Simulation summary

DFT (r2SCAN) predicts that ordered Ga₀.₂₅Al₀.₇₅As (R3m, rhombohedral) has a lattice thermal conductivity in its best direction at 300 K by the Boltzmann equation in r2SCAN of 53.23 W/(m K).
DFT (r2SCAN) gives Sc2SbTe (R-3m) a spin polarisation of the current, negative for the minority spin of 0.00 %, a lowest plasma frequency of any direction of 3.74 eV, a highest plasma frequency of any direction of 4.04 eV, a resistivity times mean free path of 17.7 10⁻¹⁶ Ω m², a resistivity times mean free path, along the best axis of 17.0 10⁻¹⁶ Ω m² and a resistivity times mean free path, along the worst axis of 19.3 10⁻¹⁶ Ω m².
DFT (r2SCAN) predicts that Mg₃HfNi₈Ga₄ (P6̄m2, hexagonal) has a share of the positive part of the expansion at 300 K that modes with a negative Grüneisen parameter cancel, by r2SCAN of 0.00 % and a mean linear thermal expansion at 300 K in the full quasi-harmonic approximation by r2SCAN of 14.7 10⁻⁶/K.
r²SCAN, for the best-conducting or the mean polarisation predicts that CaY₃O₂N₂ (P4/mmm, tetragonal) has an energy of the lowest plasmon for the best-conducting or the mean polarisation of 2.01 eV.
DFT (r2SCAN) predicts that YScNbN₃ (P3m1, trigonal) has a density of 6.20 g/cm³, an energy above competing phases of 140 meV/atom, a cohesive energy of 6.59 eV/atom and a states at Fermi level of 0.21 per eV per atom.
rev-vdW-DF2 predicts that Tl₂O (P3̄m1, trigonal) has a net magnetic moment of 0.00 μB/atom.
DFT (r2SCAN) gives fluorite-type CoSi2 (Fm-3m) a width of the hyperbolic range of photon energy of 0.00 eV, a chroma C* of 13, a lightness L* of 56, a redness a* of 3, a yellowness b* of -13 and a least plasma energy over polarisations of 6.56 eV.
DFT (r2SCAN) predicts that ordered Mg₀.₂Zn₀.₈O (P2₁, monoclinic) has an electrons' distance to the next band at their edge of 3.71 eV, a holes' least distance to the next band, among the states near their edge of 0.00 eV, a hole mass in the lightest direction of 2.19 mₑ, a hole mass in the heaviest direction of 3.07 mₑ, a distance from the holes' edge to the other spin's of 0.00 eV and a holes' distance to the next band at their edge of 0.00 eV.
r²SCAN+D4 gives Li₂Ag₄Te₃ (P3̄m1, trigonal) a density of 6.35 g/cm³.
r²SCAN+rVV10 gives TmZr₂Pt₂AgSn₃ (P3m1, trigonal) a volume of 22.2 Å³/atom.
r²SCAN+rVV10 gives ordered In₀.₈Ga₀.₂ (I4/m, tetragonal) a net magnetic moment of 0.00 μB/atom.
r²SCAN+U predicts that Mg₃MnO₄ (R3̄m, rhombohedral) has a volume of 9.7 Å³/atom.
r²SCAN+rVV10 gives the (103) surface of Y₃InTe₂ (Immm, orthorhombic) a surface energy of 0.76 J/m2.
DFT (r2SCAN) gives Cu2Ge2AsP3 (Pmn21) a spin polarisation of the current, negative for the minority spin of 0.00 %, a lowest plasma frequency of any direction of 3.23 eV, a highest plasma frequency of any direction of 4.45 eV, a resistivity times mean free path of 20.9 10⁻¹⁶ Ω m², a resistivity times mean free path, along the best axis of 14.4 10⁻¹⁶ Ω m² and a resistivity times mean free path, along the worst axis of 28.0 10⁻¹⁶ Ω m².
r²SCAN+rVV10 gives Cs₂Tl₂PdSn₂Te₉ (P4/mbm, tetragonal) a shear modulus of 14 GPa and a Young's modulus of 35 GPa.
DFT (r2SCAN) predicts that Sc5GaS4 (I4/m) has a formation energy of -1.83 eV/atom.
derived from AMSET without the carriers' screening of phonons (r²SCAN's bands fitted to HSE06's, with spin-orbit coupling), and from the phonons' Boltzmann equation (r²SCAN) gives Cu₂ZnTiTe₄ (P4̄2m, tetragonal) (temperature: 300) a peak figure of merit with holes at 600 K for the lattice scaled from 300 K of 0.33.
r²SCAN+rVV10 predicts that (NO)(PF₆) (Cc, monoclinic) has a bulk modulus of 23 GPa.
r²SCAN+rVV10 gives AgInTeSe (Cc) a formation energy of -0.41 eV/atom.
DFT (r2SCAN) gives TiSn₃O₅ (P4mm, tetragonal) a shear modulus of 35 GPa and a Young's modulus of 86 GPa.
DFT (r2SCAN) predicts that Li₂Y₆N₇ (R3̄m, rhombohedral) (remark: the magnetic order is undecided) has a largest atomic moment of 0.18 μB, a magnetisation of 0.04 T, a size of the spin polarisation at Fermi level of 65 % and a lead of parallel spins over the best other order of 1 meV per magnetic atom.
DFT (r2SCAN) predicts that the (101) surface of Ta₂W₃Si₁₀ (C2/m, monoclinic) has a work function of 4.85 eV.
DFT-PBEsol gives MgAl₃GeN₅ (P2₁, monoclinic) a bulk modulus of 182 GPa.
hybrid DFT (HSE06) predicts that HgTa3O7F3 (Amm2) has a net magnetic moment of 0.00 μB/atom.